At the CCSD(T)//ωB97X-D3(BJ) level, the gas-phase dissociative electron attachment e⁻ + SiMe(OH) → SiMe⁻ + OH (remark: not checked against measurements) shows a thermochemical onset at 0 K of 4.41 eV.
According to PBE0-D3(BJ)//ωB97X-D3(BJ), the gas-phase dissociative electron attachment e⁻ + GeCl2(NH2)2 → GeCl(NH2)2⁻ + Cl (remark: not checked against measurements) has a thermochemical onset at 0 K of 1.73 eV.